Computed values

When Ba2Ag4O3 (Cmcm) (no spin) is calculated with r²SCAN, the calculated band gap is 0.00 eV.
We ran r²SCAN on Fe$_2$VGe (No. 225) and found that its calculated band gap is 0.00 eV.
We ran r²SCAN on Co2Al3 (I4/mmm) and found that its calculated band gap is 0.00 eV.
When MgBe$_3$O$_4$ (No. 29) is calculated with HSE06, the calculated band gap is 6.77 eV.
As measured, HfRh (phase not stated) has a band gap of 0 eV (a metal, no gap). We ran r²SCAN on HfRh (Cmcm) (no spin) and found that its calculated band gap is 0.00 eV.
When Y$_2$TiO$_3$(O$_2$)$_2$ (No. 19) is calculated with r²SCAN+rVV10, the calculated band gap is 3.59 eV.
When Y2Mg3P4 (P-6m2) is calculated with r²SCAN+rVV10, the calculated band gap is 0.33 eV.
We ran GGA-PBEsol on Mo$_7$ReSi$_{16}$ (No. 123) and found that its calculated band gap is 0.00 eV.